Simulation summary

When a Ge–O defect pair ($\mathrm{Ge_{Si}}$–$\mathrm{O_{i}}$) in alpha-quartz SiO$_2$ (charge +1, spin 1/2, about C1 symmetry, nucleus: O with 2 Si at 1.59 to 1.63 Å, 3.17 Å from the atom with the most spin) is calculated with DFT-HSE06, the ¹⁷O principal hyperfine coupling constant (smallest in magnitude) is -2.53 MHz, the ¹⁷O HFC principal value A$_{ii}$ (second largest in magnitude) is -2.76 MHz, the oxygen-17 hyperfine interaction tensor eigenvalue farthest from zero is -15.2 MHz and the core-polarization contribution to the ¹⁷O isotropic hyperfine coupling constant is 3.14 MHz.
When the formation of RuCl3 and HCl from RuCl4 and a free H atom via gas-phase abstraction is calculated with PBE0-D3(BJ)//ωB97X-D3(BJ) (remark: the same calculation in ωB97M-V missed its lab check on activation energies; a ground state's spin is unsure; a far lower saddle may exist), the enthalpic barrier at 298 K from infinitely separated reactants along the doublet reaction path is -127.8 kJ/mol.
We ran one-shot HSE06 on r2SCAN+rVV10 orbitals and geometries on a freestanding ZrO$_2$ membrane with (100) faces and 6 cation layers, derived from the polar oIII polymorph (Pca2_1) (polar axis: c, supercell: 1×2 (51 Å²), surfaces: bare, defects per supercell: 2 Al_Zr + 1 V_O, dopant position: outermost cation layer) (remark: not checked against measurements) and found that its energy of solution with corundum consumed and monoclinic ZrO$_2$ released is 0.026 eV per Al.
We ran harmonic transition-state theory on rev-vdW-DF2 on the dissociation of adsorbed WOCl into adsorbed WCl and O on W(110) (remark: this method missed its lab check on barriers) and found that its log10 of the forward rate constant in s⁻¹ at 200 °C is 2.8, its log10 of the forward rate constant in s⁻¹ at 300 °C is 4.7, its log10 of the forward rate constant in s⁻¹ at 400 °C is 6.0 and its log10(k$_{rev}$/s⁻¹) at 300 °C, per site at unit coverages is 4.6.
We ran DFT-r2SCAN on a defect of charge +2 consisting of holes self-trapped as a peroxide in a loosely packed amorphous InGaZnO$_4$ network of density 4.75 g/cm³ (charge +2, as a peroxide ion, with O bonded to Zn at 1.94 Å, In at 2.20 Å, and O bonded to In at 2.08 Å, In at 2.25 Å) (remark: a learned potential made the glass; the holes would rather be in the valence band) and found that its d(O–O) is 1.484 Å, its maximum harmonic wavenumber ν̃_max of the defect atoms, host held fixed is 869 cm-1 and its average Bader charge of those O atoms is -0.69 e.
We ran r2SCAN-D4/SMD//B3LYP-D4 on the aqueous Ga(OH)$_2$(H$_2$O)-AsH$_2$ + OH⁻ reaction (Ga–As cleavage, GaAs cluster model) (6 extra explicit H2O, [etchant] = 1 M, hydrolysis pathway) (remark: this method missed its lab check; includes the metal's uptake of water; the metal may hold too few waters) and found that its ΔG$_{RC}$ relative to isolated reactants (T = 25 °C) is -60.2 kJ/mol, its Gibbs energy of the intermediate relative to the separated reactants (with the bond broken and no new group other than water on the metal, 25 °C) is 12.1 kJ/mol, its ΔG‡(TS2, H transfer) measured from the separated reactants at 25 °C is 6.9 kJ/mol and its ΔG of the product complex vs. separated reactants (25 °C) is -49.2 kJ/mol.
We ran r2SCAN+rVV10//rev-vdW-DF2 on CHC(C)O* → CCO* + CH* on Mo(110) (remark: the same calculation in rev-vdW-DF2 missed its lab check) and found that its transition-state energy relative to the adsorbed reactant is 0.51 eV.
We ran DFT-r2SCAN on a F–H defect pair ($\mathrm{F_{S}}$–$\mathrm{H_{i}}$) in 2H-MoS$_2$ (P6$_3$/mmc, hexagonal) (2H polytype, at the measured lattice, charge 0, Cs symmetry, local vibrational mode: the highest of 3, mainly a stretch of Mo-H) and found that its harmonic frequency ω is 2102 cm-1 and its harmonic frequency with the defect's H replaced by D is 1494 cm-1.
When the reaction Hf(NMe2)4 → C8H23HfN4* + H* (by C-H scission; Hf(NMe2)4 = tetrakis(dimethylamido)hafnium) at a full inhibitor layer of hexanethiol (bound by HexSH → C6H13S* + ½ H2; 5.7 per nm²), less one molecule per cell, on clean Ru(0001) (supercell area 1.57 nm², p$_{gas}$ = 10 Pa) is calculated with transition-state theory on rev-vdW-DF2//r2SCAN+rVV10 (remark: not checked against measurements; from a constrained structure, not a true saddle; the final products' energy is unknown; with estimated vibrations), the base-10 logarithm of the per-site net rate in s⁻¹ at 150 °C, assuming no competing reactions is -49.7, the base-10 logarithm of the per-site net rate in s⁻¹ at 250 °C, assuming no competing reactions is -41.5 and the base-10 logarithm of the per-site net rate in s⁻¹ at 350 °C, assuming no competing reactions is -35.8.
We ran r2SCAN-D4/SMD//B3LYP-D4 with 12 explicit outer waters on the displacement of 2 H$_2$O from aqueous [Sc(H$_2$O)$_7$]³⁺ by one HPO$_4$²⁻ ion to form [Sc(HPO$_4$)(H$_2$O)$_5$]⁺ (ligand, in any protonation state: phosphate) (remark: the same calculation in ωB97M-V/SMD missed its lab check; the method's mean absolute error on like measurements is 1.9 log units) and found that its log10 of the stability constant at 25 °C is 8.3.
When the reaction O-H* + SiH3(NiPr2) → O-SiH3* + HNiPr2 (first ligand exchange) on Si(100)-(2×1), with one OH and one H on each dimer, and every OH on the same side of the row (1.18 nm² cell) is calculated with RPBE//r2SCAN+rVV10 (remark: not checked against measurements), the energy of adsorption of the unreacted species (exothermic taken as negative) is 0.39 eV, the net energy change from isolated reactants to isolated products is -0.56 eV, the reaction energy from isolated reactants to adsorbed products (before desorption) is -0.15 eV and the ΔE for desorption of the volatile product is -0.41 eV.
We ran BEEF-vdW on rescaled rev-vdW-DF2 geometries on the Si-terminated TaSi$_2$(10-12) surface with one Si atom at 4.2 Å depth replaced by Hf (remark: the same calculation in rev-vdW-DF2 missed its lab check on pure metals) and found that its Hf_Si defect formation energy with chemical potentials from solid Hf and solid Si is 1.62 eV.
We ran DFT-r2SCAN on Ga$_{0.75}$Sc$_{0.25}$N in the NaCl (B1) structure containing 8.33% lutetium on the metal sites (fully relaxed, single Ga$_{32}$Sc$_{12}$Lu$_4$N$_{48}$ SQS) (remark: the same calculation in r2SCAN+rVV10 missed its lab check) and found that its energy relative to the wurtzite-type (B4) structure is 436.8 meV per formula unit.
We ran HSE06 on r2SCAN geometries on an O atom (bonded to 3 In; to 3 In and 1 Ga without the defect; 2.55 Å from the defect) at an O vacancy (charge +2; the missing O was bonded to 2 In and 1 Ga; nearest metals In at 2.0 Å, In at 2.2 Å, Ga at 2.3 Å, In at 3.6 Å and Zn at 3.8 Å) in amorphous In-Ga-Zn-O (In:Ga:Zn = 10:1:1) (remark: such values missed their lab check; a learned potential made the glass; includes a lasting rearrangement of the glass) and found that its ¹⁷O quadrupolar coupling constant C_Q is -4.36 MHz.
We ran DFT-PBEsol on S solute at the Σ5(210)[001] STGB in fcc Rh (solute coverage of one atom per 0.81 nm²) (remark: only its sign in r2SCAN was checked against measurements) and found that its solute-induced change in the work of separation per solute atom in the Rice-Wang model, lowest-energy site on either fracture surface (negative = embrittling) is -1.99 eV.
We ran DFT-r2SCAN on a substrate-free layer, 0.7 nm thick, parallel to the (110) plane of cubic Ta (Im-3m, cubic) (3 monolayers) and found that its optimized spacing between layers 1 and 2, counted from the top surface is 2.256 Å and its optimized spacing between layers 2 and 3, counted from the top surface is 2.256 Å.
We ran B3LYP-D4/C-PCM on the first transition state in the aqueous cleavage of the Si-C bond of Si(OH)F2-CH2SiH3 (a cluster model of SiC or SiCO) by F⁻ (3 further explicit waters, etchant at 1 mol/L, associative path; at this point: Si-F forms) and found that its Si–C distance to the leaving group is 1.844 Å, its abs(ν$_{imag}$) is 151 cm-1, its incipient Si–F bond length is 2.342 Å and its ∠(forming bond, bond to LG) is 82 degrees.
We ran r2SCAN on r2SCAN+rVV10 geometries on an S atom (in SH; bonded to H, and to Zn of the surface; accepting an H bond from O) of reacted H2S (split into SH (on Zn) and H (on O)) on hydroxylated wurtzite ZnO(0001), with 5.6 bridging OH per nm² (coverage 0.92 per nm²) (remark: the slab has an unscreened polarization field; other products may be lower) and found that its ground-state Bader charge of S is -0.50 e, its S Bader charge (core-hole state, incl. hole charge) is -0.28 e and its Bader electrons gained by the adsorbate upon core-hole creation (overestimates the charge transfer) is 0.31.
We ran DFT-r2SCAN on a Ga atom (bonded to 4 O; to 5 O without the defect; 2.27 Å from the defect) at an O vacancy holding two H (charge +2; as one H on metal and a hydroxyl; the missing O was bonded to 1 In and 2 Ga; nearest metals In at 2.0 Å, Ga at 2.2 Å, Ga at 2.2 Å, Ga at 3.2 Å and In at 3.3 Å) in amorphous InGaO_x (In/Ga = 1/1) (remark: such values missed their lab check; a learned potential made the glass; the structure isn't a minimum in HSE06) and found that its ⁷¹Ga quadrupolar coupling constant C_Q is 18.5 MHz and its η$_Q$ is 0.78.
When a C–H defect pair ($\mathrm{C_{O}}$–$\mathrm{H_{i}}$) in monoclinic ZrO$_2$ (P2$_1$/c, monoclinic) (minimum-energy configuration at every charge state) is calculated with DD-r2SCAN (remark: not checked against measurements), the relaxation volume at charge +3, Fermi level at the top of the valence band is 11.9 Å^3, the defect relaxation volume in charge state +3 at E$_F$ = E$_{CBM}$ is 12.9 Å^3, the strain derivative of the defect formation energy, dE_f/dε, for biaxial tension in the (001) plane, q = +3, E$_F$ at the VBM is 34 meV/% and the slope of defect formation energy vs. tensile strain, uniaxial stress along [100], charge +3, Fermi level at the valence band edge is -74 meV/%.
We ran ωB97X-D3(BJ) on the product complex of the vapor-phase ligand redistribution GeCl$_4$ + Al(C$_2$H$_5$)$_3$ → GeCl$_3$CH$_2$CH$_3$ + Al(C$_2$H$_5$)$_2$Cl (singlet state) and found that its molar entropy at 298 K and 1 bar referenced to the isolated reactants is -166.0 J/(mol K), its Cl–Al bond length (additional bond between the reactants) is 2.53 Å, its Mayer bond order of the extra chlorine–aluminum bond connecting the two reactant fragments is 0.35 and its Hirshfeld partial charge summed over the first reactant's atoms is -0.05 e.
When SiCl$_4$ adsorbed on GaN(10-10) with one NH$_2$ on each top Ga and one H on each top N (associative (non-dissociative) adsorption at 1.01 nm⁻²) is calculated with r2SCAN+rVV10 (remark: not checked against measurements; at best metastable, as a reacted form is lower in r2SCAN+rVV10), the E$_{ads}$ (negative for stable adsorption) is -1.20 eV.
When the product complex of the gas-phase silylation Hf(CH3O)4 + SiH4 → Hf(CH3O)3(SiH3) + CH3OH (singlet) is calculated with PW6B95-D3(BJ)//ωB97X-D3(BJ) (remark: not checked against measurements), the relative enthalpy at 298 K (vs. separated reactants) is 103.6 kJ/mol.
We ran r2SCAN on r2SCAN+rVV10 geometries on a surface O atom (bonded to 3 Al, and to Zn of the adsorbate; 0.2 Å below the adsorbate-free surface's top heavy atom; one of 3 alike) beside reacted ZnEt2 (split into C2H5Zn (on O) and C2H5 (on Al)) on bare alpha-Al$_2$O$_3$ (0001) (adsorption density 0.73 nm⁻²) (remark: other products may be lower) and found that its ground-state Bader charge of O is -1.63 e, its O Bader charge (core-hole state, incl. hole charge) is -0.94 e and its range of initial-state O 1s core-level shifts among like atoms (max − min) is 0.59 eV.